CaNiF6 (R-3), (01-12) face, NM calculation | DFT (r2SCAN) | ionization energy: 9.30 eV
CdGa4As4S (R3m), (11-20) face | DFT (r2SCAN) | ionization energy: 5.34 eV
LuBi2O4I (P4/mmm), (001) face | DFT (r2SCAN) | ionization energy: 6.72 eV
SrGa4O7 (C2/c), (111) face | DFT (r2SCAN) | ionization energy: 5.89 eV
NaTl3Se4 (P2/c), (121) surface | r²SCAN+rVV10 | ionization energy: 5.03 eV
KCuZnTe2 (I-4m2), (001) face | r²SCAN+rVV10 | ionization energy: 2.01 eV
SnB2O3F2 (P31m), (10-10) surface | DFT (r2SCAN) | ionization energy: 6.65 eV
Ti2VO6 (P42/mnm), (110) face | r²SCAN+U+rVV10 | ionization energy: 6.16 eV
Li5GaGe2O8 (P21), (102) face | DFT (r2SCAN) | ionization energy: 5.73 eV
Rb3Bi2I6Br3 (P21/c), (001) face | r²SCAN+rVV10 | ionization energy: 6.25 eV
CuAlTeS (Cc), (010) face | DFT (r2SCAN) | ionization energy: 5.37 eV
Ga3BN4 (Cm), (010) surface | r²SCAN+rVV10 | ionization energy: 5.67 eV
LiNiO2 (lithium nickelate) (C2/m), (001) face | r²SCAN+U+rVV10 | ionization energy: 2.98 eV
Nb2Pd3Se8 (Pbam), (110) surface | r²SCAN+rVV10 | ionization energy: 5.42 eV
BaGe2P2 (P42mc), (100) face | r²SCAN+rVV10 | ionization energy: 2.41 eV
CaLaMgTaO6 (Pc), (010) face | DFT (r2SCAN) | ionization energy: 6.38 eV